First-principles data

r2SCAN ΔSCF run on amorphous InGaZnO4, In atom (with a share of the trapped electrons; neighbours O at 2.19, 2.21, 2.27 and 2.40 Å; nearest metal Zn at 3.09 Å; 2.66 Å from the defect) at interstitial H (charge -1; as a hydroxyl; nearest metals Ga at 2.3 Å, Ga at 2.4 Å, Zn at 2.4 Å, In at 2.6 Å and Zn at 2.7 Å) (remark: not checked against measurements; a learned potential made the glass; it may ionize in a larger cell; metals trap two of the electrons, and in HSE06 such forms are almost never as stable as charge +1; includes a lasting rearrangement of the glass; without the cell's charged background, about 0.2 eV higher per unit of positive charge) finished: In 3d core-level binding energy shift relative to the In average in the defect-free film = -0.70 eV
r2SCAN+rVV10 run on P21/c Hf0.5Zr0.5O2 with 6.25% of the cations replaced by Ti, on a (111) polar-phase template at -1% epitaxial strain, in its own energetically favored orientation, one Hf15Zr15Ti2O64 quasirandom configuration (remark: not checked against measurements; the monoclinic phase is strongly distorted) finished: theoretical electronic band gap (counting any defect levels) = 3.73 eV
PBE0-D3(BJ) run on gas-phase reaction MoF6 + H2 → MoHF5 + HF (remark: not checked against measurements) finished: one-step barrier height in enthalpy at 298 K with respect to the free reactants = 157.9 kJ mol⁻¹, entropy of activation at 298 K and 1 bar (elementary step, from separated reactants) = -103 J/(mol K)
r2SCAN-D4//ωB97X-D3(BJ) run on gas-phase reaction Si(OCH3)3(CH2CH2CH3) + Si(O)(OSiH3)3 → Si(OCH2)(OCH3)2(CH2CH2CH3) + Si(OH)(OSiH3)3, second reactant: a molecular model of a non-bridging oxygen, which is an Si-O radical; surface modeled: silica (remark: not checked against measurements) finished: enthalpy of reaction at 298 K = -109.5 kJ mol⁻¹
ωB97M-V/SMD//B3LYP-D4 run on wet-etch step in which aqueous OH⁻ breaks the SiH-Si dimer backbond of the H-capped Si9 cage cut from Si(100), 3 extra explicit H2O, [etchant] = 1 M, associative pathway (remark: this method missed its lab check) finished: gas-phase electronic contribution to the activation free energy at 25 °C = -105.7 kJ mol⁻¹, implicit solvation term in ΔG‡ (25 °C) = 84.5 kJ mol⁻¹, ZPE part of the Gibbs barrier (25 °C) = 11.8 kJ mol⁻¹, thermal enthalpy term in the activation free energy at 25 °C = -2.4 kJ mol⁻¹, ΔG‡ − ΔH‡ at 25 °C (entropic term, −TΔS‡) = 61.1 kJ mol⁻¹
r2SCAN-D4//ωB97X-D3(BJ) run on the gas-phase protolysis Zn(C2H5)2 + HN(CH3)2 → Zn(N(CH3)2)(C2H5) + C2H6 (remark: the same calculation in ωB97M-V missed its lab check on activation energies) finished: H(TS) − H(separated reactants) at 298 K on the singlet (S = 0) surface = 72.3 kJ mol⁻¹
PBE0-D3(BJ) run on gas-phase reaction AlMe2(vinyl) → AlHMe2 + C2H2 finished: magnitude of the imaginary frequency at the transition state = 619 cm^-1, transition-state C-H bond length (bond being broken) = 1.892 angstrom, transition-state Al-C bond length (bond being broken) = 2.152 angstrom, transition-state Al-H bond length (bond being formed) = 1.648 angstrom
TASK on r2SCAN geometries run on As-site-doped InAs (F-43m) with 2.8×10²⁰ Te atoms per cm³ (1.56% of that sublattice), periodically arranged neutral impurities, cell dimensions from r2SCAN+rVV10 for the undoped crystal, no spin-orbit interaction (remark: not checked against measurements) finished: valence-band shift ΔEv relative to the undoped crystal, aligned at the host cores = -0.027 eV, Bloch character retained by the valence band edge = 99 %, Te character at the top of the valence band = 0.9 %, energy shift of the bottom of the conduction band on doping, with the cores of the host atoms lined up = -0.018 eV, conduction-band-edge spectral weight after doping = 100 %, percentage contribution of tellurium to the conduction band minimum (CBM) = 0.5 %
ωB97M-V/SMD//B3LYP-D4 run on aqueous Si-N bond scission in Si(OH)F2-NHSiH3 (a cluster representing silicon nitride) by HF in the presence of H3O⁺, 3 extra explicit H2O, [preassociated etchant] = 1 M, associative mechanism (remark: this method missed its lab check; in ωB97M-V/SMD it lies below a neighboring minimum, so is no barrier from that side) finished: Gibbs free energy of TS2 (2 H transfers) relative to the separated reactants at 25 °C = 19.1 kJ mol⁻¹
rev-vdW-DF2 with HSE06 band edges run on Si2CN4 [Aea2], Mg incorporated on the Si sublattice, atoms exchanged with reservoirs of the pure elements (remark: not converged with the cell's size; not checked against measurements) finished: energy of defect formation with the Fermi level at the gap centre = 1.69 eV, equilibrium charge state for a mid-gap Fermi level = -2 e
rev-vdW-DF2 run on ZB ZnS(110) at a coverage of 1 H2S per top-layer Zn (2/3 as H2S*, 1/3 as SH* + H*), band of the S-H stretch of SH2 bonded to Zn (the 6th highest in wavenumber of 6 such; one mode per cell), A_cell = 1.2 nm² (remark: not checked against measurements) finished: IR intensity per cell with the field normal to the surface = 0.1 km/mol
rev-vdW-DF2//r2SCAN+rVV10 run on clean AlAs(110), reaction P (adatom) + As (top layer) → P (top layer) + As (adatom) (an adatom's exchange into the top layer), 1.36 nm² cell (remark: not checked against measurements; a lower path may exist) finished: activation barrier = 0.75 eV, reverse activation energy = 0.91 eV
PBEsol run on Hf0.5Zr0.5O2 (polar orthorhombic Pca2₁) doped with Sc on 18.8% of the cation sublattice and charge-balanced by vacancies on 4.69% of O sites, unstressed, disorder represented by a single Hf13Zr13Sc6O61 quasirandom cell (remark: not checked against measurements; the polar phase is strongly distorted; a more distorted form of the stress-free polar phase is lower) finished: theoretical electronic band gap (counting any defect levels) = 3.70 eV
rev-vdW-DF2//r2SCAN+rVV10 run on initially bare rutile TiO2(110), after replacing 0.9 O per nm² by 2 Cl each, reaction O(surface) + Cl2(g) → 2 Cl(surface) + 1/2 O2(g), 1.15 nm² cell (remark: not checked against measurements; a rebuilt layer, which a real surface needn't reach; sensitive to the slab's thickness) finished: avg. reaction energy, zero to current coverage = -0.47 eV
r2SCAN ΔSCF on r2SCAN+rVV10 geometries run on amorphous SiO2 with 4.1 OH groups/nm², Si atom (in F2Si; bonded to 2 F, and to O and Si of the surface) of reacted SiF2 (inserted into a surface Si-O bond), surface coverage 0.69 nm⁻² (remark: its lab check passed, but had no case like this; one small patch, and a learned potential made the glass; the surface is metastable, as it has a lower form; other products may be lower) finished: Si 2p3/2 core-level binding energy (CLBE, from the surface's pre-adsorption vacuum level, aligned to one measured peak) = 108.50 eV, Si 2p3/2 core-level shift with respect to the substrate line = -0.36 eV, initial-state part of BE(Si 2p3/2) − BE(substrate Si 2p3/2) = -0.55 eV, Si 2p3/2 XPS shift due to final-state effects, measured from the substrate's own peak = 0.19 eV
LAK ΔSCF on r2SCAN geometries run on amorphous indium gallium zinc oxide with an atomic ratio of In:Ga:Zn = 1:1:2, O atom (neighbours Zn at 2.03 Å (which has 3 O), In at 2.11 Å (4 O), In at 2.19 Å (6 O), In at 2.25 Å (6 O); 2.56 Å from the defect) at interstitial H (charge -1; as H on metal; nearest metals Zn at 1.7 Å, In at 2.0 Å, Zn at 2.5 Å, Ga at 3.1 Å and Zn at 3.1 Å) (remark: not checked against measurements; a learned potential made the glass; usually not the lowest form at this charge; without the cell's charged background, about 0.2 eV higher per unit of positive charge) finished: O 1s core-level binding energy shift relative to the O average in the defect-free film = -0.34 eV